Task: estimate the r2SCAN+rVV10 result for Ag_3 on Mo(110)-(2×1)-O (0.5 ML, threefold hollow sites) (lowest-energy 3D or upright configuration).
Answer: shortest Ag-Ag distance within the cluster 2.66 Å, shortest distance to a surface Mo atom 2.82 Å, net Bader charge on the cluster -0.03 e, net Hirshfeld spin moment on the cluster 0.0 μB and adhesion energy against the free cluster frozen in this shape (positive if bound) 4.19 eV